Computed values

Q: What does PBEsol give for the band of the scissor of SiH2 bonded to C and Si (mixed with the antisymmetric deformation of SiH3 bonded to Si; one mode per cell) at the reacting site after the step Si2H6(g) → Si2H5* + H* (at the two atoms of one dimer (bare Si and bare C)) on adsorbate-free Si(001)-(2x1) (simulation cell of 2.4 nm²) (remark: not checked against measurements; the product may have lower forms)?
A: The surface-normal component of the infrared intensity per cell is 4.1 km/mol.